NaLa2FeO6 (space group R-3), +1% biaxial strain in the (11-20) plane by LAK (remark: doubtful) -> CBM effective mass 1.95 m_e
Y2ScInN4 (space group R3m) by WC -> CBM effective mass 0.35 m_e
ordered Al2S1.5Se1.5 (space group P2/m), +1.5% uniaxial strain along [100] by PBE+D3(BJ) -> CBM effective mass 0.29 m_e
AlB7N8 (space group Imm2), at 2 GPa by LDA (remark: doubtful) -> CBM effective mass 1.04 m_e